DFT results

Compound & Space group & System & Theory & Ionisation energy (DD-RSH-CAM) [eV] & Electron affinity (EA) from the DD-RSH-CAM hybrid functional [eV] \\
\hline
triclinic Al$_3$Ca$_3$N$_5$ & P-1, no. 2 & (10-1) facet & DD-RSH-CAM, as a correction to r2SCAN & 4.07 & -0.31 \\
ilmenite-type ZnGeO$_3$ & - & (0001) facet & DD-RSH-CAM, as a correction to r2SCAN & 8.41 & 2.57 \\